Calculated properties

## ZrSi2 (zirconium disilicide) (space group Cmcm), vacancy–N defect pair (V_Zr–N_i)
RPBE results
remark: not checked against measurements
relative formation energy of N (most stable site = 0) under extreme Zr-rich conditions, at which a native defect forms at no energy cost: 2.44 eV
relative formation energy of N (most stable site = 0) under extreme Si-rich conditions, at which a native defect forms at no energy cost: 0.00 eV
E_f − E_f,min for N sites at mid-range chemical potentials: 0.22 eV